Computed values

Formula & Method & F-H bond length within the adsorbate [Å] \\
\hline
HF adsorbed at the Si-terminated (011) face of MnP-structured RhSi, with axes b < a < c & rev-vdW-DF2 & 0.95 \\
HF adsorbate on the Co/Si-terminated CoSi(100) facet & rev-vdW-DF2 & 0.95 \\